{"formula": "clean Si(001)-2×1, strained by +1.5% in its plane", "case": "reaction Ga (adatom) + Si (top layer) → Ga (top layer) + Si (adatom) (incorporation of an adatom), 2.44 nm² cell", "xc": "r²SCAN+rVV10", "average Ga-surface bond length for an adsorbed Ga atom [Å]": 2.60, "⟨r⟩ of the Ga–host bonds with Ga embedded in the topmost layer [Å]": 2.39}
{"formula": "(110) ZnF₂ surface", "case": "reaction Zn* + F* + HNMe2(g) → Zn(NMe2)* + HF(g) at a top Zn atom (originally bonded to 5 F), 1.65 nm² surface cell", "xc": "ωB97M-V//r²SCAN+rVV10", "remark": "not checked against measurements", "reaction energy for uptake of the ligand [eV]": 0.94}
{"formula": "wurtzite AlN", "case": "Si at the Al position, C3v-symmetric defect, net charge +1", "xc": "RPBE at r²SCAN's lattice", "average Si–N bond length over 4 bonds to the defect Si [Å]": 1.781}
{"formula": "oxygen-vacancy–nitrogen complex near the interface of an amorphous Al₂O₃ film on amorphous InGaZn₄O₇", "case": "a-Al₂O₃ side of interface 2, d = 0.4 Å", "xc": "TASK", "remark": "one site in one model; shallow levels aren't counted", "lowest-formation-energy charge state with the Fermi level at the valence band edge of amorphous InGaZn₄O₇ [e]": 1, "equilibrium defect charge in the n-type limit, E_F = E_C of amorphous InGaZn₄O₇ [e]": -1}
{"formula": "the aqueous oxidation of the Si-H bond of Si(SiH3)2F-H (a cluster model of silicon) by HO2⁻", "case": "3 further explicit waters, etchant at 1 mol/L, multistep oxidation", "xc": "DLPNO-CCSD(T)/CBS//B3LYP-D4 plus ωB97M-V/SMD solvation", "remark": "this method missed its lab check", "largest free energy barrier at 25 °C measured from the reactants or any preceding minimum [kJ/mol]": 43.7, "log10 of the Eyring rate constant per bond (s⁻¹) at 25 °C and 1 M etchant": 5.1}
{"formula": "substrate-free alpha-Al₂O₃ film (R3̄c corundum) with (011̄2) orientation and 3 layers of cations", "case": "hkl relative to a 4.8 Å × 4.8 Å × 13.0 Å cell, unpassivated", "xc": "r²SCAN+rVV10", "remark": "not checked against measurements; the k-mesh can miss a band edge", "E_EA from the bulk CB edge on the high-vacuum-level side of the film [eV]": 1.77, "χ (bulk CBM, lower-E_vac side) [eV]": -0.10}
{"formula": "low-density amorphous InGaZnO₄ (5.53 g/cm³)", "case": "O atom (bonded to 1 Ga and 2 Zn; 3.08 Å from the defect) at an O vacancy holding two H (charge 0; as two H on metals; the missing O was bonded to 1 In, 1 Ga and 1 Zn; nearest metals Zn at 2.6 Å, In at 2.6 Å, Ga at 2.7 Å, Zn at 2.9 Å and Zn at 3.2 Å)", "xc": "LAK on r²SCAN geometries", "remark": "such values missed their lab check; a learned potential made the glass", "oxygen-17 quadrupolar coupling C_Q [MHz]": 4.05}
{"formula": "methyl-functionalized amorphous SiO₂ (model of SiOCH) with 2.8 Si-CH₃/nm² and 1.4 OH/nm²", "case": "H2 adsorbed on a full inhibitor layer of hexafluoroacetylacetone (enol) (bound by Hhfac + OH* → C5HO2F6* + H2O; 0.7 per nm²), 1.45 nm² supercell", "xc": "r²SCAN+rVV10", "remark": "one patch of a glass that a learned potential made; the slab may have a lower form", "shortest distance from the molecule's H to the surface's O [Å]": 2.62, "net molecular charge in the adsorbed state (Bader partitioning) [e]": 0.00}
{"formula": "Si₂H₆* + Cl* → SiH₃SiH₂* + HCl* on Rh(111) predosed to 4.0 Cl per nm²", "case": "surface cell area 1.01 nm²", "xc": "harmonic transition-state theory on optB88-vdW//rev-vdW-DF2", "remark": "the same calculation in rev-vdW-DF2 missed its lab check on clean surfaces' barriers; an adsorbed state may be short-lived; a bond is so stretched that an adsorbate may be little more than its pieces; the path may rise further; only an estimate, as no saddle converged; further bonds break past the saddle", "log10 of the reverse rate coefficient in s⁻¹ per surface site at 300 °C, for unit coverages of the reacting species": -2.7}
{"formula": "amorphous 5:1:6 indium-gallium-zinc oxide", "case": "In atom (bonded to 4 O and 1 H; to 5 O without the defect; 2.17 Å from the defect) at interstitial H (charge -1; as H on metal; nearest metals In at 2.1 Å, In at 2.2 Å, In at 2.2 Å, In at 2.9 Å and Zn at 2.9 Å)", "xc": "LAK on r²SCAN geometries", "remark": "such values missed their lab check, which had only other elements; a learned potential made the glass; usually not the lowest form at this charge", "¹¹⁵In NQCC (C_Q) [MHz]": -239}
{"formula": "non-crystalline In-Zn oxide of metal composition In:Zn = 1:1", "case": "O atom (bonded to 2 In and 2 Zn; 3.52 Å from the defect) at interstitial H (charge -1; as a hydroxyl; nearest metals Zn at 2.5 Å, In at 2.6 Å, In at 2.7 Å, Zn at 2.8 Å and In at 2.8 Å)", "xc": "HSE06 on r²SCAN geometries", "remark": "such values missed their lab check; a learned potential made the glass; it may ionize in a larger cell; metals trap two of the electrons, and in HSE06 such forms are almost never as stable as charge +1; includes a lasting rearrangement of the glass; the sign means little, as η is near 1", "oxygen-17 quadrupolar coupling C_Q [MHz]": 3.07}
{"formula": "gas-phase reaction Si(CH3)3(OC(CH3)(CHC(CH3)(O))) → Si(CH3)3(OH) + CH3C(O)CHCCH2", "xc": "optB88-vdW//PBE0-D3(BJ)", "remark": "the same calculation in ωB97M-V missed its lab check on main-group barriers", "single-step activation enthalpy at 298 K [kJ/mol]": 283.2}